DFT results

## Ti5Sn3O (P63/mcm)
r2SCAN results
electrical resistivity due to phonon scattering at 300 K in the direction of highest conductivity, calculated with r²SCAN: 39.11 μΩ-cm
ratio of the largest to the smallest principal resistivity calculated with r2SCAN: 4.23
electrical resistivity due to phonon scattering at 77 K, calculated with Ziman's formula and the r2SCAN functional: 10.64 μΩ-cm
phonon-limited (1/ρ)(dρ/dT) at T = 300 K from r2SCAN: 0.378 % per K
r2SCAN Drude scattering time τ at 300 K: 11.0 fs
Drude plasma frequency calculated with r2SCAN: 2.36 eV

## cubic LiGa3 (No. 221)
r2SCAN results
electrical resistivity due to phonon scattering at 300 K in the direction of highest conductivity, calculated with r²SCAN: 7.23 μΩ-cm

## hexagonal Sc2NS (No. 194)
r2SCAN results
electrical resistivity due to phonon scattering at 300 K in the direction of highest conductivity, calculated with r²SCAN: 19.27 μΩ-cm

## trigonal Ni2BeSi2 (No. 164)
r2SCAN results
electrical resistivity due to phonon scattering at 300 K in the direction of highest conductivity, calculated with r²SCAN: 6.12 μΩ-cm
ratio of the largest to the smallest principal resistivity calculated with r2SCAN: 1.22
electrical resistivity due to phonon scattering at 77 K, calculated with Ziman's formula and the r2SCAN functional: 0.51 μΩ-cm
temperature coefficient of the phonon-limited resistivity at 300 K: 0.431 % per K
r2SCAN Drude scattering time τ at 300 K: 24.7 fs
Drude plasma frequency calculated with r2SCAN: 5.33 eV

## trigonal LiNiSb2 (No. 164)
r2SCAN results
electrical resistivity due to phonon scattering at 300 K in the direction of highest conductivity, calculated with r²SCAN: 11.36 μΩ-cm

## MgIr2Al (P4/mmm)
r2SCAN results
electrical resistivity due to phonon scattering at 300 K in the direction of highest conductivity, calculated with r²SCAN: 2.09 μΩ-cm

## ThCr2Si2-type BaRh2As2
r2SCAN results
electrical resistivity due to phonon scattering at 300 K in the direction of highest conductivity, calculated with r²SCAN: 36.94 μΩ-cm

## rhombohedral ScTi2B4C (No. 166)
r2SCAN results
electrical resistivity due to phonon scattering at 300 K in the direction of highest conductivity, calculated with r²SCAN: 9.04 μΩ-cm
ratio of the largest to the smallest principal resistivity calculated with r2SCAN: 1.28
electrical resistivity due to phonon scattering at 77 K, calculated with Ziman's formula and the r2SCAN functional: 0.23 μΩ-cm
phonon-limited (1/ρ)(dρ/dT) at T = 300 K from r2SCAN: 0.562 % per K
r2SCAN Drude scattering time τ at 300 K: 27.2 fs
Drude plasma frequency calculated with r2SCAN: 4.29 eV

## orthorhombic TaH (No. 66)
r2SCAN results
electrical resistivity due to phonon scattering at 300 K in the direction of highest conductivity, calculated with r²SCAN: 7.91 μΩ-cm

## CsBaAu4 (P6/mmm)
r2SCAN results
electrical resistivity due to phonon scattering at 300 K in the direction of highest conductivity, calculated with r²SCAN: 16.28 μΩ-cm
ratio of the largest to the smallest principal resistivity calculated with r2SCAN: 5.86
electrical resistivity due to phonon scattering at 77 K, calculated with Ziman's formula and the r2SCAN functional: 5.19 μΩ-cm
phonon-limited (1/ρ)(dρ/dT) at T = 300 K from r2SCAN: 0.34 % per K
τ_Drude(300 K): 14.6 fs
Drude plasma frequency calculated with r2SCAN: 3.87 eV

## tetragonal Th3Ge2 (No. 127)
r2SCAN results
electrical resistivity due to phonon scattering at 300 K in the direction of highest conductivity, calculated with r²SCAN: 58.79 μΩ-cm
ratio of the largest to the smallest principal resistivity calculated with r2SCAN: 1.25
electrical resistivity due to phonon scattering at 77 K, calculated with Ziman's formula and the r2SCAN functional: 13.37 μΩ-cm
phonon-limited (1/ρ)(dρ/dT) at T = 300 K from r2SCAN: 0.343 % per K
r2SCAN Drude scattering time τ at 300 K: 8.5 fs
Drude plasma frequency calculated with r2SCAN: 3.03 eV

## Ir4BeAl3 (Im-3m)
r2SCAN results
electrical resistivity due to phonon scattering at 300 K in the direction of highest conductivity, calculated with r²SCAN: 1.88 μΩ-cm
ratio of the largest to the smallest principal resistivity calculated with r2SCAN: 1
electrical resistivity due to phonon scattering at 77 K, calculated with Ziman's formula and the r2SCAN functional: 0.24 μΩ-cm
phonon-limited (1/ρ)(dρ/dT) at T = 300 K from r2SCAN: 0.402 % per K
r2SCAN Drude scattering time τ at 300 K: 69.0 fs
Drude plasma frequency calculated with r2SCAN: 6.15 eV

## cubic YMgCd2 (No. 225)
r2SCAN results
electrical resistivity due to phonon scattering at 300 K in the direction of highest conductivity, calculated with r²SCAN: 11.03 μΩ-cm
ratio of the largest to the smallest principal resistivity calculated with r2SCAN: 1
electrical resistivity due to phonon scattering at 77 K, calculated with Ziman's formula and the r2SCAN functional: 2.16 μΩ-cm
phonon-limited (1/ρ)(dρ/dT) at T = 300 K from r2SCAN: 0.349 % per K
r2SCAN Drude scattering time τ at 300 K: 15.3 fs
Drude plasma frequency calculated with r2SCAN: 5.38 eV

## tetragonal Pd2CuIn (No. 139)
r2SCAN results
electrical resistivity due to phonon scattering at 300 K in the direction of highest conductivity, calculated with r²SCAN: 2.47 μΩ-cm
ratio of the largest to the smallest principal resistivity calculated with r2SCAN: 1.85
electrical resistivity due to phonon scattering at 77 K, calculated with Ziman's formula and the r2SCAN functional: 0.67 μΩ-cm
phonon-limited (1/ρ)(dρ/dT) at T = 300 K from r2SCAN: 0.35 % per K
τ_Drude(300 K): 27.5 fs
Drude plasma frequency calculated with r2SCAN: 7.06 eV

## tetragonal RbCo2As2 (No. 139)
r2SCAN results
electrical resistivity due to phonon scattering at 300 K in the direction of highest conductivity, calculated with r²SCAN: 16.49 μΩ-cm
ratio of the largest to the smallest principal resistivity calculated with r2SCAN: 8.07
electrical resistivity due to phonon scattering at 77 K, calculated with Ziman's formula and the r2SCAN functional: 3.55 μΩ-cm
phonon-limited (1/ρ)(dρ/dT) at T = 300 K from r2SCAN: 0.366 % per K
τ_Drude(300 K): 22.0 fs
Drude plasma frequency calculated with r2SCAN: 3.09 eV

## orthorhombic ScNbB3 (No. 63)
r2SCAN results
electrical resistivity due to phonon scattering at 300 K in the direction of highest conductivity, calculated with r²SCAN: 8.63 μΩ-cm